Ag3Pt2 (001) surface (I4/mmm, #139), 10.3 Å thick by r²SCAN → surface formation energy 1.13 J/m2
Be2MgS3 (010) surface (Cc, #9), 10.9 Å thick by PBEsol+D3(BJ) (remark: doubtful: it includes the strain energy of another functional's geometry) → surface formation energy 0.92 J/m2
zinc-blende ZnSe (F-43m), Cd substituting for Zn, 1 in 27 by r²SCAN → length of lattice vector a 5.683 angstrom, average nearest-neighbor distance at the 4-coordinate dopant site 2.606 angstrom, relative variation of the volume per atom 0.925 %
AlGa2Ca4 (10-11) surface (R-3m, #166), 4.4 Å thick by LDA → DOS near E_F (about ±0.2 eV) 1.239 states/eV per atom